Simulation summary

Hf2MoGa [P4/mmm, No. 123] by r2SCAN -> real dielectric function ε_1(633 nm) 8.7, imaginary part of the dielectric function at 633 nm 17
Ho6MnBi2 [P-62m, No. 189] by r2SCAN+rVV10 (remark: metallic, and in good metals electrons carry most of the heat) -> ratio of bulk modulus to shear modulus 1.66, P-wave velocity V_P 3.33 km s⁻¹, transverse sound velocity 1.92 km s⁻¹, mean acoustic wave velocity 2.14 km s⁻¹, Θ_D 210 K, minimum lattice thermal conductivity 0.44 W/(m·K)
Cs3KAs2O5 [Cm, No. 8] by r2SCAN shifted to the HSE06 gap -> static refractive index n(0) 1.75, high-frequency relative permittivity 3.06, refractive index at 589 nm 1.79, birefringence Δn at long wavelengths 0.096, birefringence at a wavelength of 589 nm 0.122, Abbe number V_d 22
Sc5NiGa2 [Pbam, No. 55] by r2SCAN -> plasma frequency ω_p 1.97 eV, rms band velocity at the Fermi level 2.09 ×10⁵ m/s, ρ_0λ product 28.3 ×10⁻¹⁶ Ω m², lowest free-carrier plasma energy 1.39 eV, largest intraband plasma frequency 2.24 eV, resistivity × MFP along the best axis 23.1 ×10⁻¹⁶ Ω m²
CaAlB14 [Imma] by r2SCAN -> orbital-resolved DOS at E_F for Ca 3d (eV⁻¹ per Ca atom) 0.18, orbital-resolved DOS at E_F for Al 3p (eV⁻¹ per Al atom) 0.065, orbital-resolved DOS at E_F for B 2p (eV⁻¹ per B atom) 0.054
Ru2ZrAl [Fm-3m] by r2SCAN -> K_0 203 GPa
SrFe2Rh3 [P6/mmm, No. 191] by r2SCAN -> E_f -0.15 eV/atom
CsCrF6 [R-3m, No. 166] by r2SCAN+U shifted to the HSE06 gap -> ordinary index n_o at 589 nm (E ⊥ c) 1.66, refractive index n in the crystallographic c direction at λ = 589 nm 1.68